First-principles data

crystal	symmetry	system	method	remark	result	experiment
Mg-In-Sn compound Mg$_4$In$_4$Sn	#139	(001)-oriented surface, 4.4 Å slab	r2SCAN+SOC	-	density of states within about 0.2 eV of the Fermi level 0.475 states/eV per atom	-
niobium chromium gallium carbide (NbCrGaC)	#186	-	SevenNet-l3i5 (machine-learned potential)	-	energy of formation -0.30 eV per atom	-
Ag-Sn compound Ag$_3$Sn	#44	(100)-oriented surface, 9.4 Å slab	r2SCAN	-	computed band gap 0.00 eV	bulk Ag3Sn (Pmmn): band gap = 0 eV (a metal, no gap)
ordered BaIn$_2$Ge$_{0.5}$Sn$_{1.5}$	#115	-	r2SCAN	-	density of states within about 0.4 eV of the Fermi level 0.324 states/eV per atom	-
Ti2Ru3Ga	P-3m1	(10-10) surface, 11.1 Å film	r2SCAN	-	surface energy 2.70 J/m²	-
IrCo	P-3m1	(10-10) surface, 6.9 Å film	HSE06	-	net moment 1.12 μB per atom	-
ZrRh3Zn2	P-3m1	neutral Zn-on-Zr antisite, 36-atom cell, from the pure elements	LDA	doubtful: it includes the strain energy of another functional's geometry	defect formation energy 1.87 eV	-
tetragonal Fe2B	I4/mcm	Al substituting for B, 1 in 8	r2SCAN	-	density of states within about 0.4 eV of the Fermi level 0.473 states/eV per atom; spin polarisation near the Fermi level -48.45 %; largest spin moment on one atom 2.603 μB	-
full-Heusler Co$_2$FeAl	-	Ti dopant on an Al site, 1 out of 8	r2SCAN+rVV10	doubtful	density of states within about 0.4 eV of the Fermi level 0.278 states/eV per atom; spin polarisation near the Fermi level 32.16 %; net spin moment of the cell 41 μB; largest spin moment on one atom 3.010 μB	-
ordered Bi$_2$Sn$_{0.5}$Si$_{0.5}$O$_5$	#8	-	TASK	-	mean electron mass 0.74 electron masses	-
MgCd$_2$Y$_3$Au$_2$Ag	#38	-	r2SCAN	-	volume 22.6 Å³ per atom	-
ordered Li$_2$S$_{0.5}$Se$_{0.5}$	#123	neutral Se interstitial, 48 atoms per supercell, pure elements as reference	PBEsol	-	defect formation energy 1.66 eV	-
In2SSeTe	#8	atomically thin sheet, number of layers: 1	rev-vdW-DF2	doubtful: it includes the strain energy of another functional's geometry	energy of formation -0.38 eV per atom	-
hafnium iron nitride (Hf$_3$FeN)	#63	Al dopant on a Fe site, 1 out of 6	PBEsol	-	substitution energy 0.13 eV	-
lanthanum iron carbide (La$_3$FeC$_3$)	#63	(010)-oriented surface, 10.6 Å slab	HSE03	-	net moment 0.28 μB per atom	-
Cs-Rb-Cd-Pb compound CsRbCdPb	#40	-	HSE06	-	energy of mixing from Cs2CdPb and Rb2CdPb in the Cmcm structure 2.741 meV/atom	-